First-principles data

Compound; Case; Theory; Remark; Result
InGaZnO₄ quenched into the amorphous state at 270 K ps⁻¹; O atom (bonded to 1 In and 2 Ga at 1.84 to 2.12 Å), pristine structure from quench run 3; HSE06 on r2SCAN geometries; "such values missed their lab check; a learned potential made the glass"; ¹⁷O quadrupolar coupling constant C_Q 5.37 MHz
amorphous In-Ga-Zn-O (In:Ga:Zn = 4:2:3); "O atom (bonded to 4 In; 3.35 Å from the defect) at an O vacancy (charge +2; the missing O was bonded to 2 In, 1 Ga and 1 Zn; nearest metals Zn at 2.0 Å, In at 2.3 Å, In at 2.4 Å, Ga at 2.5 Å and Ga at 2.7 Å)"; r2SCAN; "such values missed their lab check; a learned potential made the glass"; "¹⁷O quadrupolar coupling constant C_Q -2.87 MHz; quadrupolar asymmetry parameter η_Q 0.42"
non-crystalline In-Zn oxide of metal composition In:Zn = 5:1; "O atom (bonded to 3 In and 1 Zn; 2.90 Å from the defect) at interstitial H (charge -1; as a hydroxyl; nearest metals Zn at 2.4 Å, Zn at 2.5 Å, In at 2.7 Å, In at 2.7 Å and In at 3.5 Å)"; HSE06 on r2SCAN geometries; "such values missed their lab check; a learned potential made the glass; it may ionize in a larger cell; metals trap two of the electrons, and in HSE06 such forms are almost never as stable as charge +1; includes a lasting rearrangement of the glass"; ¹⁷O quadrupolar coupling constant C_Q -1.62 MHz
amorphous In-Ga-Zn oxide (In:Ga:Zn = 4:1:1); O atom (bonded to 3 In and 1 Ga at 1.89 to 2.23 Å), defect-free, quenched sample 3; r2SCAN; "such values missed their lab check; a learned potential made the glass"; "¹⁷O quadrupolar coupling constant C_Q -1.92 MHz; quadrupolar asymmetry parameter η_Q 0.74"
amorphous In-Ga oxide (In:Ga = 1:2); "O atom (bonded to 4 Ga; 3.38 Å from the defect) at interstitial H (charge -1; as H on metal; nearest metals Ga at 1.5 Å, Ga at 2.2 Å, Ga at 2.8 Å, Ga at 3.1 Å and Ga at 3.7 Å)"; r2SCAN; "such values missed their lab check; a learned potential made the glass; usually not the lowest form at this charge; includes a lasting rearrangement of the glass"; "¹⁷O quadrupolar coupling constant C_Q 2.94 MHz; quadrupolar asymmetry parameter η_Q 0.55"
amorphous In-Ga-Zn-O (In:Ga:Zn = 3:1:2); "O atom (bonded to 2 In and 2 Zn; 3.94 Å from the defect) at interstitial H (charge -1; as H on metal; nearest metals Ga at 1.6 Å, Zn at 2.1 Å, In at 3.1 Å, Zn at 3.2 Å and In at 3.3 Å)"; r2SCAN; "such values missed their lab check; a learned potential made the glass; usually not the lowest form at this charge; includes a lasting rearrangement of the glass"; "¹⁷O quadrupolar coupling constant C_Q 0.77 MHz; quadrupolar asymmetry parameter η_Q 0.61"
non-crystalline Ga-Zn oxide of metal composition Ga:Zn = 1:1; O atom (bonded to 1 Ga and 3 Zn at 1.92 to 2.05 Å), pristine structure from quench run 1; r2SCAN; "such values missed their lab check; a learned potential made the glass"; "¹⁷O quadrupolar coupling constant C_Q 1.94 MHz; quadrupolar asymmetry parameter η_Q 0.35"
amorphous In-Ga-Zn-O (In:Ga:Zn = 3:2:1); "O atom (bonded to 2 In, 1 Ga and 1 Zn; to 2 In and 1 Ga without the defect; 3.16 Å from the defect) at an O vacancy (charge 0; the missing O was bonded to 2 In, 1 Ga and 1 Zn; nearest metals Zn at 1.7 Å, Ga at 1.7 Å, In at 2.6 Å, In at 3.0 Å and In at 3.7 Å)"; r2SCAN; "such values missed their lab check; a learned potential made the glass"; "¹⁷O quadrupolar coupling constant C_Q 4.24 MHz; quadrupolar asymmetry parameter η_Q 0.24"
amorphous In-Ga-Zn oxide (In:Ga:Zn = 2:1:1); "O atom (bonded to 1 In, 1 Ga and 1 Zn; to 1 In, 2 Ga and 1 Zn without the defect; 2.80 Å from the defect) at interstitial H (charge -1; as H on metal; nearest metals Ga at 1.9 Å, In at 2.0 Å, Zn at 2.5 Å, In at 3.0 Å and In at 3.1 Å)"; r2SCAN; "such values missed their lab check; a learned potential made the glass; usually not the lowest form at this charge"; "¹⁷O quadrupolar coupling constant C_Q 4.07 MHz; quadrupolar asymmetry parameter η_Q 0.76"
amorphous In-Ga-Zn-O (In:Ga:Zn = 5:1:3); "O atom (bonded to 2 In and 2 Zn; 3.59 Å from the defect) at interstitial H (charge +1; as a hydroxyl; nearest metals Zn at 2.3 Å, Zn at 2.6 Å, In at 2.6 Å, In at 2.6 Å and Ga at 2.8 Å)"; LAK on r2SCAN geometries; "such values missed their lab check; a learned potential made the glass"; ¹⁷O quadrupolar coupling constant C_Q -2.18 MHz